DFT results

HfO2(-111) (monoclinic, hydroxylated, 2.3 terminal OH nm⁻² + 2.3 bridging OH nm⁻²), surface Hf atom (bonded to 6 O, and to O of the adsorbate; 1.8 Å below the adsorbate-free surface's top heavy atom) beside intact adsorbed MeOH, coverage 0.76 per nm²
functional: r²SCAN on r²SCAN+rVV10 geometries
Hf Bader charge (ground state): 2.67 e
final-state partial charge on Hf from Bader analysis, including the charge of the core hole: 2.81 e